| Crystal | Space group | System | Method | Strain energy [meV per atom] | Mean in-plane stress σ∥ (positive = tensile) [GPa] |
|---|---|---|---|---|---|
| Al₄N₃P | Pm | under biaxial strain of +1.5% in the (001) plane, other dimensions fixed | PET-MAD-S 1.6 (machine-learned potential) | 6.299 | 5.273 |